compound, space group, functional, result, expt.
triclinic MgV₆O₅F₁₉, "P1, No. 1", r2SCAN+U+rVV10, "bulk/shear modulus ratio 1.80; longitudinal wave velocity 4.02 km s⁻¹; transverse speed of sound 2.27 km s⁻¹; average speed of sound 2.53 km s⁻¹; characteristic Debye temperature Θ 325 K; κ_L,min 0.89 W/m·K", -
hexagonal In, "P6₃/mmc, No. 194", r2SCAN, K_0 42 GPa, In (I4/mmm): bulk modulus 41 GPa (298 K)
orthorhombic BaCaAg₁₀, "Pmmm, No. 47", r2SCAN, electronic DOS at the Fermi energy 0.36 per eV per atom, -
orthorhombic Nb₃W₂Mo, "Imma, No. 74", r2SCAN, total DOS at the Fermi energy calculated with SOC 0.55 per eV per atom, -
YGa2, Imma, r2SCAN, worst-axis resistivity scaling figure of merit ρ_0 × λ 20.7 ×10⁻¹⁶ Ω m², -
rhombohedral La₃MgFe₈, "R3m, No. 160", r2SCAN, net magnetization 0.98 T; P(E_F) -57 %, -
tetragonal MnCo₅Ga₄, "P4/mmm, No. 123", r2SCAN, net magnetization 0.5 μ_B/atom, -
rhombohedral Pd₃AuBi₆Sb₂, "R-3, No. 148", r2SCAN+rVV10, imaginary part of the interband dielectric function at 0.5 eV 78; imaginary part of the interband dielectric function at 0.75 eV 60; imaginary part of the interband dielectric function at 1 eV 66; imaginary part of the interband dielectric function at 1.25 eV 48; imaginary part of the interband dielectric function at 1.5 eV 38; imaginary part of the interband dielectric function at 2 eV 31, -
orthorhombic KBi₂CuS₄, "Cmc2₁, No. 36", r2SCAN, formation energy from the elements -0.6 eV per atom, -
monoclinic CuAsF₆, "C2/m, No. 12", r2SCAN, energy above the convex hull 98 meV per atom; E_coh 3.52 eV per atom; ρ_calc 3.83 g cm⁻³, -
orthorhombic CmBO₃, "Pnma, No. 62", r2SCAN shifted to the HSE06 gap, optical absorption edge at 1 μm⁻¹ (direct transitions only) 6.00 eV; calculated energy difference ΔE (absorption onset minus band gap) 0.26 eV; optical absorption edge at 10 μm⁻¹ (direct transitions only) 6.79 eV; coefficient of direct absorption for 589 nm light 0.00 per μm; ideal solar cell efficiency for a 0.5 μm thick absorber with direct absorption only 0.0 %, -
monoclinic MnGa₂Br₈, "C2/m, No. 12", r2SCAN+U+rVV10, K_0 11 GPa, -
tetragonal NbRhPdAu, "I-4m2, No. 119", r2SCAN, imaginary part of the interband dielectric function at 0.5 eV 8.3; imaginary part of the interband dielectric function at 0.75 eV 17; imaginary part of the interband dielectric function at 1 eV 24; imaginary part of the interband dielectric function at 1.25 eV 29; imaginary part of the interband dielectric function at 1.5 eV 32; imaginary part of the interband dielectric function at 2 eV 31, -
orthorhombic Mg₅HfIn₆, "Immm, No. 71", r2SCAN, PDOS(E_F) of hafnium 5d orbitals per eV per atom of Hf 1.22; PDOS(E_F) of indium 5s orbitals per eV per atom of In 0.085; PDOS(E_F) of indium 5p orbitals per eV per atom of In 0.34, -
monoclinic Ca₂BiNiO₆, "P2₁/m, No. 11", r2SCAN+U, nearest-neighbour Ni–O distance 1.96 Å; nearest-neighbour Bi–O distance 2.06 Å; nearest-neighbour Ca–O distance 2.30 Å, -
trigonal Cs₂AmF₆, "P-3m1, No. 164", r2SCAN shifted to the HSE06 gap, refractive index for 589 nm light polarised normal to the c axis 1.56; c-axis refractive index at 589 nm 1.53, -
tetragonal SrMgAu₂Al, "I-4m2, No. 119", r2SCAN, real part of the dielectric function at 633 nm -18; ε″(633 nm) 12, -
monoclinic SrNiRuO₆, "C2, No. 5", r2SCAN+U, elastic modulus c44 36.2 GPa; elastic modulus c55 39.3 GPa; elastic modulus c66 47.8 GPa; elastic modulus c15 -20.0 GPa; elastic modulus c25 18.5 GPa; elastic modulus c35 -1.1 GPa, -
orthorhombic La₂PdGa₃, "Fmmm, No. 69", r2SCAN, K_0 70 GPa, -
C15H15O2RuS, P-1, r2SCAN+rVV10, average atomic basin volume of ruthenium from Bader analysis 14.6 Å^3; average atomic basin volume of hydrogen from Bader analysis 6.6 Å^3; average atomic basin volume of carbon from Bader analysis 9.9 Å^3; average atomic basin volume of oxygen from Bader analysis 19.6 Å^3; average atomic basin volume of sulfur from Bader analysis 26.2 Å^3, -
rhombohedral SrCa₂Cu₂Si₂, "R-3m, No. 166", r2SCAN, electric field gradient V_zz at Sr -3.57 ×10²¹ V/m²; η_Q(Sr) 0.00; abs(C_Q) for Sr 26.4 MHz; highest ν_NQR(Sr) 4.39 MHz; electric field gradient V_zz at Ca 3.07 ×10²¹ V/m²; η_Q(Ca) 0.00, -
orthorhombic La₂Au₃Ga, "Imm2, No. 44", r2SCAN, intensity reflection coefficient at 450 nm 41 %; intensity reflection coefficient at 550 nm 51 %; intensity reflection coefficient at 633 nm 50 %; intensity reflection coefficient at 650 nm 51 %, -
monoclinic C₉H₇Br₂NO₂, "Cc, No. 9", r2SCAN+rVV10, "hole effective mass along the b axis 2.0 m₀; a-axis hole mass m_h,a 9.0 m₀", -
La2Zn2Ga, C2/m, r2SCAN, net magnetization 0.057 T; P(E_F) -14 %, -